Calculated properties

SOGGA gives triclinic C20H16Br4FeS8Se8 (space group P-1) (-0.5% uniaxial strain along [010]) a density of states within about 0.4 eV of the Fermi level of 0.127 states/eV per atom, a spin polarisation near the Fermi level of -43.84 % and a largest spin moment on one atom of 3.609 μB.

MGGAC predicts that orthorhombic NbTi3O8 (space group Cmmm) has a density of states within about 0.4 eV of the Fermi level of 0.551 states/eV per atom, a spin polarisation near the Fermi level of 67.77 % and a largest spin moment on one atom of 0.406 μB.

PBEsol predicts that Ti8MnWCo2 (space group C2/m) (+1.5% shear strain between [100] and [010]) has a density of states within about 0.4 eV of the Fermi level of 1.307 states/eV per atom, an energy relative to the unstrained cell of 0.847 meV/atom and a shear stress of 1.256 GPa.

vdW-DF3-opt1 gives orthorhombic Al8AgNi6Ir (space group Cmmm) a density of states within about 0.4 eV of the Fermi level of 0.387 states/eV per atom.

LDA+U gives orthorhombic NbVO4 (space group Cmm2) (spins parallel) (remark: doubtful: the cell isn't fully relaxed) a density of states within about 0.4 eV of the Fermi level of 0.342 states/eV per atom, a spin polarisation near the Fermi level of 79.34 % and a largest spin moment on one atom of 1.723 μB.

LDA predicts that trigonal Bi2ZnSr3O9 (space group P-3m1) has a density of states within about 0.4 eV of the Fermi level of 0.399 states/eV per atom.

LDA predicts that tetragonal Ta2RuCu (space group P4/mmm) has a density of states within about 0.4 eV of the Fermi level of 0.898 states/eV per atom.

HSE06 predicts that Zr3TaC2 (space group C2/m) has a density of states within about 0.4 eV of the Fermi level of 0.468 states/eV per atom.

HSE06 gives monoclinic Sn2InAg8 (space group C2/m) a density of states within about 0.4 eV of the Fermi level of 0.260 states/eV per atom.

r2SCAN gives trigonal Zr2TaPb3O9 (space group P-3m1) a density of states within about 0.4 eV of the Fermi level of 0.320 states/eV per atom.

PBEsol gives rhombohedral Ir3Ta (space group R-3m) a density of states within about 0.4 eV of the Fermi level of 0.399 states/eV per atom, a shear modulus (Hill average) of 214.5 GPa, a Young's modulus (Hill average) of 535.7 GPa, an energy relative to the Pm-3m structure of 4.07 meV/atom, a Poisson's ratio (Hill average) of 0.249 and a longitudinal speed of sound in a polycrystal of 5.465 km/s.

AM05 predicts that monoclinic Fe2Y4Cd3 (space group P2/m) (spins ferromagnetic) has a density of states within about 0.4 eV of the Fermi level of 0.924 states/eV per atom, a spin polarisation near the Fermi level of -22.18 % and a largest spin moment on one atom of 1.489 μB.

r2SCAN+SOC predicts that monoclinic ordered MgYRh2Sn0.5Si1.5 (space group C2/m) has a density of states within about 0.4 eV of the Fermi level of 0.432 states/eV per atom.

MVS gives tetragonal Al7MgCaSr (space group P-4m2) a density of states within about 0.4 eV of the Fermi level of 0.204 states/eV per atom.

PBEsol predicts that monoclinic GaFeO4 (space group P21/c) (on the lattice of RuGaO4) has a density of states within about 0.4 eV of the Fermi level of 0.368 states/eV per atom, a spin polarisation near the Fermi level of -28.67 % and a largest spin moment on one atom of 2.139 μB.

LDA gives rhombohedral Bi7Al3Tl2In2 (space group R3m) a density of states within about 0.4 eV of the Fermi level of 0.157 states/eV per atom.

r2SCAN+rVV10 predicts that HfTa2TiO8 (space group P2/m) (at 7.5 GPa) has a density of states within about 0.4 eV of the Fermi level of 0.329 states/eV per atom, a spin polarisation near the Fermi level of 67.66 % and a largest spin moment on one atom of 0.879 μB.

r2SCAN+rVV10 gives trigonal MoNbTe4 (space group P-3m1) (-1% biaxial strain in the (0001) plane) a density of states within about 0.4 eV of the Fermi level of 0.456 states/eV per atom, an energy relative to the unstrained cell of 2.567 meV/atom and a mean in-plane stress, positive in tension of -1.455 GPa.

PBEsol gives TiRh4ZnCdAl (space group P4mm) (+2% uniaxial strain along [001]) a density of states within about 0.4 eV of the Fermi level of 0.301 states/eV per atom, an energy relative to the unstrained cell of 2.499 meV/atom and a uniaxial stress, positive in tension of 2.869 GPa.

r2SCAN predicts that trigonal Sb3Ga3N5As (space group P3m1) has a density of states within about 0.4 eV of the Fermi level of 0.200 states/eV per atom.

PBEsol gives rhombohedral Cr8TaZr3 (space group R3m) a density of states within about 0.4 eV of the Fermi level of 0.743 states/eV per atom.

optB88-vdW gives monoclinic Pb3In8 (space group C2/m) (remark: doubtful: the k-mesh, or the interpolation on it, may be too coarse) a density of states within about 0.4 eV of the Fermi level of 0.431 states/eV per atom.

r2SCAN predicts that hexagonal Al3CuLiNiY3 (space group P-62c) (+2.4% biaxial strain in the (0001) plane) has a density of states within about 0.4 eV of the Fermi level of 0.740 states/eV per atom, an energy relative to the unstrained cell of 6.105 meV/atom and a mean in-plane stress, positive in tension of 1.241 GPa.

AM05 gives tetragonal Co6BSnPb (space group P4/nmm) a density of states within about 0.4 eV of the Fermi level of 1.284 states/eV per atom, a spin polarisation near the Fermi level of -16.98 % and a largest spin moment on one atom of 0.289 μB.

LDA predicts that trigonal Mn6SSe4Te (space group P3m1) (on the lattice of Zn6SSe4Te) has a density of states within about 0.4 eV of the Fermi level of 0.880 states/eV per atom, a spin polarisation near the Fermi level of -48.96 % and a largest spin moment on one atom of 4.456 μB.

r2SCAN+rVV10 predicts that trigonal SnGe8C7 (space group P3m1) has a density of states within about 0.4 eV of the Fermi level of 0.193 states/eV per atom.

r2SCAN gives orthorhombic Al5Rh6Ta (space group Cmmm) a density of states within about 0.4 eV of the Fermi level of 0.551 states/eV per atom.

PBEsol predicts that monoclinic Al4In2N3P3 (space group Cm) (remark: doubtful) has a density of states within about 0.4 eV of the Fermi level of 0.041 states/eV per atom.

optB88-vdW predicts that TaNbC2 (space group Pm) has a density of states within about 0.4 eV of the Fermi level of 0.343 states/eV per atom.

HSE06 predicts that orthorhombic CdAu2GeTe4 (space group Pmm2) has a density of states within about 0.4 eV of the Fermi level of 0.178 states/eV per atom.

PBEsol gives orthorhombic Au5Mn (space group Pmmn) (-2.4% biaxial strain in the (100) plane) a density of states within about 0.4 eV of the Fermi level of 0.388 states/eV per atom, a spin polarisation near the Fermi level of -28.36 %, a largest spin moment on one atom of 3.953 μB and a mean in-plane stress, positive in tension of -1.586 GPa.

BEEF-vdW gives hexagonal Al3Sc5C (space group P63/mcm) a density of states within about 0.4 eV of the Fermi level of 0.818 states/eV per atom.